First-principles data

| Crystal | Symmetry | System | Method | Remark | Result |
|---|---|---|---|---|---|
| H at the Σ5 (210)[001] symmetric tilt grain boundary in fcc Ir | - | interstitial, 3.03 solute atoms per nm² | PBEsol + Landauer transport | the same calculation in r2SCAN missed its lab check on pure metals' clean boundaries | specific resistance added to the clean boundary's -0.016 fΩ m²; specific resistance 0.435 fΩ m²; mean electron reflection probability 47.3 %; Landauer conductance per area 1.088 ×10¹⁵ S/m² |
| amorphous SiO2 surface bearing 4.1 OH groups per nm² | - | reaction O-H* + Ru(EtCp)2 → O-Ru(EtCp)* + EtCpH (Ru(EtCp)2 = bis(ethylcyclopentadienyl)ruthenium) at a full inhibitor layer of butylphosphonic acid (bound by BuPO3H2 + OH* → PC4H10O3* + H2O; 3.4 per nm²), supercell area 1.45 nm², p_gas = 10 Pa | transition-state theory on optB88-vdW//r²SCAN+rVV10 | not checked against measurements; from a constrained structure, not a true saddle; one patch of a glass that a learned potential made; the final products' energy is unknown; the slab has a lower form; with estimated vibrations | log10 of the net rate per site in s⁻¹, ignoring competing reactions (150 °C) -82.7; log10 of the net rate per site in s⁻¹, ignoring competing reactions (250 °C) -67.6; log10 of the net rate per site in s⁻¹, ignoring competing reactions (350 °C) -57.2 |
| gaseous AcOH | - | name: acetic acid | binary-encounter-Bethe (BEB) theory on Hartree-Fock orbitals with an ωB97M-V threshold | not checked against measurements | total electron-impact ionization cross section at 12 eV 0.0864 Å²; total electron-impact ionization cross section at 15 eV 0.387 Å²; total electron-impact ionization cross section at 20 eV 1.54 Å²; total electron-impact ionization cross section at 30 eV 3.88 Å²; total electron-impact ionization cross section at 50 eV 6.23 Å²; total electron-impact ionization cross section at 70 eV 7.03 Å² |
| an isolated pair of neutral P and Fe atoms | - | lowest electronic state found, head-on collision, by centre-of-mass energy | scalar-relativistic LDA | not checked against measurements | distance of closest approach (at 1 eV) 1.484 Å; distance of closest approach (at 3 eV) 1.427 Å; distance of closest approach (at 10 eV) 1.297 Å; distance of closest approach (at 30 eV) 1.106 Å; distance of closest approach (at 100 eV) 0.877 Å; distance of closest approach (at 300 eV) 0.678 Å |
| reaction SiCl* + H* → HCl* + Si* on Ru(0001) | - | - | harmonic transition-state theory on optB88-vdW//rev-vdW-DF2 | the same calculation in rev-vdW-DF2 missed its lab check on barriers; probably too high; only an estimate, as no saddle converged | log10 of the forward rate constant in s⁻¹ (200 °C, per site at unit coverages) -5.9; log10 of the forward rate constant in s⁻¹ (300 °C, per site at unit coverages) -2.2; log10 of the forward rate constant in s⁻¹ (400 °C, per site at unit coverages) 0.5; log10 of the backward rate constant in s⁻¹ (300 °C, per site at unit coverages) 11.0 |
| interstitial fluorine in amorphous gallium zinc oxide (Ga:Zn = 1:1) | - | -1 charge state, F as fluoride coordinated to Ga (1.87 Å) and Zn (2.15 Å) | DFT-r2SCAN | a learned potential made the glass | highest harmonic wavenumber of the defect's atoms, with the host held 460 cm-1; Bader charge of that F -0.79 e |
| cubic C | Fd-3m, #227 | stretched along [111] with all other stress components relaxed to a constant 4 GPa hydrostatic pressure, stress and strain in excess of their hydrostatic values | DFT-r2SCAN | on a k-mesh that may miss the band edges | computed band gap (at 12.5% tensile strain) 1.36 eV; computed band gap (at 13.2% tensile strain) 0.93 eV; computed band gap (at 13.8% tensile strain) 0.59 eV; computed band gap (at 14.4% tensile strain) 0.24 eV; computed band gap (at 15% tensile strain) 0.15 eV |
| one H2 molecule on free-standing pristine monolayer 1H-TaS2 | - | at the vdW adsorption minimum | rev-vdW-DF2 | the molecule can also react with the sheet | net spin moment 0.00 μB |
| CsCl-type IrAl with its (110) face coated by a thin layer of melt-quenched SiOCH | - | 54 atoms/nm² layer, averaged over 2 samples, 101 Å² surface cell | DFT-r2SCAN | a learned potential made the layer | mean Al-C bond length between added atoms and the substrate 2.04 Å; mean Al-O bond length between added atoms and the substrate 1.81 Å; mean Ir-C bond length between added atoms and the substrate 2.11 Å; mean Ir-H bond length between added atoms and the substrate 1.61 Å; mean Ir-O bond length between added atoms and the substrate 2.16 Å; mean Ir-Si bond length between added atoms and the substrate 2.50 Å |
| amorphous InGaZnO4 of low density (5.53 g/cm³) | - | O atom (of a hydroxyl; neighbours In at 2.10 Å (which has 5 O), In at 2.10 Å (6 O); H at 0.990 Å; 0.99 Å from the defect) at interstitial H (charge +1; as a hydroxyl; nearest metals Ga at 2.5 Å, In at 2.7 Å, In at 2.7 Å, In at 2.8 Å and Zn at 3.1 Å), 1 eV broadening, energy scale calibrated to ZnO's measured peak | LAK with a full core hole on r²SCAN geometries | not checked against measurements; a learned potential made the glass | peak cross-section of the O K-edge absorption (1st of 2 peaks) 0.66 Mb; peak cross-section of the O K-edge absorption (2nd of 2 peaks) 1.50 Mb |
| gaseous CHFBrI | - | name: bromofluoroiodomethane | binary-encounter-Bethe (BEB) theory on Hartree-Fock orbitals with an ωB97M-V threshold | not checked against measurements | electron-impact ionization rate coefficient (Maxwellian electrons, kT = 2 eV) 3.9e-16 m³/s; electron-impact ionization rate coefficient (Maxwellian electrons, kT = 3 eV) 3.1e-15 m³/s; electron-impact ionization rate coefficient (Maxwellian electrons, kT = 5 eV) 1.9e-14 m³/s; electron-impact ionization rate coefficient (Maxwellian electrons, kT = 10 eV) 8.9e-14 m³/s |
| a single Mo adatom on Mo(110) with Sb in a quarter of its top layer | - | - | r²SCAN+rVV10 | this method missed its lab check on metal adatoms; the added element's arrangement is assumed | adsorption energy from the free atom (negative if bound) -3.729 eV |
| gas-phase dissociative ionization e⁻ + GeEtCl2 → GeCl2 + C2H5⁺ + 2 e⁻ | - | - | CCSD(T)//ωB97X-D3(BJ) | not checked against measurements | thermochemical threshold energy at 0 K 9.27 eV |
| a free-standing (010) film of 6 cation layers cut from polar orthorhombic (Pca21) HfO2 | - | polar axis c, with 2 H2O taken up on each face per 26 Å² cell | PBEsol on r²SCAN+rVV10 geometries | not checked against measurements | energy relative to the bulk monoclinic (P21/c) phase and free H2O at 0 K 5.7 meV per cation; energy of the crystal that it was cut from relative to the bulk monoclinic (P21/c) phase 60.0 meV per cation |
| bare TiSi2 (C54) (001) | - | reaction MoCp2H2 → MoH(C5H5)2* + H* (MoCp2H2 = bis(cyclopentadienyl)dihydridomolybdenum), 1.57 nm² supercell | r²SCAN+rVV10 | the slab has a lower form | Mo-H distance at the transition state (a bond that the reaction breaks) 2.22 Å; lower bound on the transition state's imaginary frequency 685 cm-1; zero-point correction to the transition-state energy (relative to the separated reactants) -0.13 eV |
| asymmetric Σ3 (441)/(225) tilt boundary about [1-10] in rock-salt-structured TiN | - | - | DFT-r2SCAN | not checked against measurements; the cut leaves faces that lie above the crystal's plain ones | work of separation 4.62 J/m² |